DFT results

[rev-vdW-DF2] the reaction BH2N(CH3)2* → BHN(CH3)2* + H* on Mo(111): B-H distance in the transition state (breaking bond) = 1.75 Å, magnitude of the transition state's imaginary frequency (rigid slab) = 626 cm-1, net Bader charge on the adsorbate in the transition state = -0.76 e, zero-point correction to the forward barrier = -0.08 eV